crystal  system  theory  remark  result
InP(100)-(2×2), ending in P dimers with one H each  etch step *In + *PH + HF(g) + H2O(g) → *In-F + *PH-H + H2O(g) (HF splitting its H-F bond over In and PH, with H2O as the proton's relay), simulation cell with a 1.39 nm² cross-section parallel to the surface  ωB97M-V//r2SCAN+rVV10  not checked against measurements  coadsorption energy of the two molecules before reaction (negative = bound) -0.98 eV; E_rxn, isolated reactants to isolated products -0.58 eV; ΔE from separated reactants to adsorbed products, prior to desorption -1.06 eV; product desorption energy 0.48 eV
amorphous InGaZnO₄ (a-InGaZnO₄)  In atom (bonded to 4 O; to 5 O without the defect; 2.33 Å from the defect) at an O vacancy (charge +2; the missing O was bonded to 2 In and 1 Ga; nearest metals In at 2.3 Å, In at 2.5 Å, Ga at 3.0 Å, In at 3.2 Å and Ga at 3.4 Å)  LAK on r2SCAN geometries  such values missed their lab check, which had only other elements; a learned potential made the glass  QCC C_Q for In-115 136 MHz
WF₂* + H* -> WF* + HF* on W (110)  -  rev-vdW-DF2  this method puts whole depositions too far uphill  reaction energy relative to isolated adsorbed species, without coadsorbate interactions 1.84 eV
diamond cubic silicon  N at an interstitial site adjacent to C at a substitutional site, charge 0, C1 symmetry, local vibrational mode: the 2nd highest of 5  PBEsol at r2SCAN's lattice  -  harmonic frequency calculated in the 64-atom host supercell with one k-point 742 cm^-1
2H-aluminum nitride  P incorporated on the Al sublattice  HSE  -  nearest-neighbour P–N distance, charge state -4 1.89 Å; phosphorus displacement from the lattice site in the -4 charge state 0.81 Å
amorphous In-Zn mixed oxide with a molar In-to-Zn ratio of 1:1  O atom (neighbours Zn at 1.92 Å (which has 4 O), Zn at 1.95 Å (4 O), Zn at 1.97 Å (3 O), In at 2.28 Å (6 O); 3.37 Å from the defect) at an O vacancy (charge +1; the missing O was bonded to 1 In and 2 Zn; nearest metals Zn at 1.7 Å, Zn at 2.0 Å, In at 2.4 Å, In at 3.4 Å and Zn at 3.6 Å)  LAK on r2SCAN geometries  a learned potential made the glass; the structure isn't a minimum in HSE06; it may ionize in a larger cell; this form is never the stable one in HSE06  l = 0 component of the spin population in the atom's PAW augmentation sphere 0.005 electrons; p spin population ρp inside the atom's PAW sphere 0.050 electrons
tetragonal P42/nmc phase of Hf₀.₅Zr₀.₅O₂ with Al (6.25% of cation sites) and Ce (3.12% of cation sites), charge-balanced by vacancies on 1.56% of the O sublattice  σ = 0, single SQS configuration, Zr₁₅Hf₁₄Al₂CeO₆₃  GGA-PBEsol  not checked against measurements; the tetragonal cell is distorted, and is tetragonal only on average; the cell is held, and may deform if free  mean optical dielectric constant 5.29
beta-silicon nitride  native N interstitial, most favourable atomic arrangement for each defect charge  r²SCAN  the supercell may bias an open shell's anisotropy; not checked against measurements  slope of the defect formation energy versus biaxial strain in the (001) plane (tensile positive) for charge state 0 -423 meV/%; dE_f/dε for uniaxial stress ∥ [100] (ε > 0 in tension, q = 0, min. over orientations) -203 meV/%; strain derivative of the defect formation energy for uniaxial stress along [100] (tensile strain positive), charge state 0, maximum over defect orientations -22 meV/%
amorphous mixed oxide of indium, gallium and zinc in the atomic proportions 4:1:1  O atom (bonded to 2 In, 1 Ga and 1 Zn; 3.52 Å from the defect) at interstitial H (charge -1; as a hydroxyl; nearest metals In at 2.6 Å, In at 2.6 Å, Zn at 2.7 Å, In at 2.8 Å and In at 2.8 Å)  r²SCAN  not checked against measurements; a learned potential made the glass; metals trap two of the electrons, and in HSE06 such forms are almost never as stable as charge +1; without the cell's charged background, about 0.2 eV higher per unit of positive charge; with the core hole its sign may differ  initial-state O 1s core-level shift (CLS) from the mean O binding energy in the defect-free film -0.01 eV; initial-state contribution to the O 1s binding energy shift, referenced to the same atom with no defect present 0.00 eV
interstitial C atom close to the interface between SiO₂ and 4H-SiC(11̄00)  0.2 Å into the 4H-SiC from interface 1, bonded to 1 C + 1 O at charge +2, bonded to 1 C + 1 O + 1 Si at charge -4  TASK  one site in one model; shallow levels aren't counted; includes a wider rearrangement of the stack; probably a metastable form; its depth differs with its charge  most stable defect charge state at the valence-band edge of 4H-SiC 2 e; stable charge state for EF at the 4H-SiC conduction band minimum -3 e
bixbyite In₂O₃(111) with 3.4 bridging OH nm⁻², after F substitution of 2.3 OH nm⁻²  removal of one surface atom as InF3(g), simulation cell with a 1.78 nm² cross-section parallel to the surface  RPBE//r2SCAN+rVV10  not checked against measurements; an upper bound  ΔE_removal at the most favorable site found, with any ligands drawn from the surface 6.51 eV
bare α-quartz SiO2(0001), closed by siloxane bridges  reaction MeOH → OMe* + H* (dissociative adsorption), 1.44 nm² cell  r2SCAN+rVV10  this method missed its lab check on barriers; a higher saddle may lie on the way; may be largely strain; the saddle covers only part of the step; the saddle may be that of another motion  Ea (from the adsorbed state) 1.67 eV; energy of the activated complex with the isolated reactants taken as zero 1.42 eV
amorphous mixed oxide of indium, gallium and zinc in the atomic proportions 1:2:1  Zn atom (bonded to 4 O; 2.54 Å from the defect) at interstitial H (charge -1; as a hydroxyl; nearest metals Zn at 2.5 Å, Zn at 2.5 Å, Zn at 2.5 Å, Ga at 3.2 Å and Ga at 3.2 Å)  r²SCAN  such values missed their lab check; a learned potential made the glass; metals trap two of the electrons, and in HSE06 such forms are almost never as stable as charge +1; includes a lasting rearrangement of the glass  nuclear quadrupole coupling constant C_Q of ⁶⁷Zn -33.3 MHz; quadrupolar asymmetry 0.24
the gas-phase reaction Al(NEtMe)3 + H2O → Al(NEtMe)2(OH) + HNEtMe  -  transition-state theory on ωB97M-V//PBE0-D3(BJ)  not checked against measurements; the saddle lies below the separated products; the reactants first form a complex; the barrier from the reactants' complex may be much higher; at the collision or kT/h limit  lg(k′/s⁻¹) at 200 °C and 100 Pa coreactant partial pressure, pseudo-first-order 7.0
gas-phase reaction Ir(iPr-amd)3 + H2O → Ir(OH)(iPr-amd)2 + HiPr-amd  iPr-amd: N,N'-diisopropylacetamidinato  PBE0-D3(BJ)  not checked against measurements; the saddle lies below the separated products; the barrier from the reactants' complex may be much higher  ΔH‡ (298 K), one step, relative to separated reactants 86.9 kJ/mol; ΔS‡ (298 K, 1 bar), one step, relative to separated reactants -156 J/(mol K)
w-AlN:La with La at 33.3% of cation sites  (0001) thin film under +2% biaxial strain, one quasirandom Al₃₂La₁₆N₄₈ supercell  DFT-LDA  not checked against measurements  static dielectric constant in the c-plane, strain-clamped 16.86; κ33 (static, fixed strain) 19.03